Simulation summary

wurtzite GaN (P63mc), P–Fe complex (P_N–Fe_Ga), charge -1, spin 2, about Cs symmetry, nucleus: N with 4 Ga at 1.95 to 1.98 Å, 2.79 Å from the atom with the most spin by DD-PBE0 on HSE06 geometries => ¹⁴N isotropic hyperfine coupling constant 3.80 MHz, nitrogen-14 anisotropic hyperfine parameter (A∥ − a)/2 0.41 MHz, e²Qq/h (¹⁴N) 0.12 MHz, net spin within the atom's Voronoi cell 0.027 electrons
c-BN, vacancy–Si complex (v_B–Si_B), charge -1, spin 1/2, about Cs symmetry, nucleus: N with 2 B at 1.47 Å and 1 Si at 1.62 Å, 2.64 Å from the atom with the most spin by PBEsol on HSE06 geometries => ¹⁴N isotropic hyperfine coupling constant 1.81 MHz, nitrogen-14 anisotropic hyperfine parameter (A∥ − a)/2 1.40 MHz, e²Qq/h (¹⁴N) -2.43 MHz, net spin within the atom's Voronoi cell 0.025 electrons